First-principles data

löllingite (iron diarsenide), (101) face, outermost layer As, subsurface Fe, from the bulk band edges by r2SCAN → electron affinity 4.52 eV
C30H28Co2N6O10 (space group P-1), (10-1) surface, ending in H (out of C3H3) over O (out of CNO), half a plane of H, H, O, H (out of CH), N (out of CNO), O (out of C2O), CoH (out of CoHN2), CH (out of C3H3), C2O (out of C2H3O), 2 C, CH (out of CH2) and C, from the bulk band edges by HSE06 → electron affinity 1.73 eV